First-principles data

LiPdAl2 (Fm-3m) was studied in optB88-vdW, where its density of electronic states g(E) within roughly 0.4 eV on either side of the Fermi level equals 0.222 states/eV per atom.